{"compound": "Ga7P4As2Sb", "space_group": "R3m", "system": "Mg substituting for Ga (site 3 of 7), 1 in 21", "method": "hybrid DFT (HSE06)", "calculated widest gap near the Fermi level [eV]": 0.567, "calculated gap between filled and empty levels [eV]": 0.000}
{"compound": "IrO4Sc (001) surface", "space_group": "No. 14", "system": "slab thickness = 3.5 Å", "method": "DFT-PBEsol", "ionization potential [eV]": 6.0}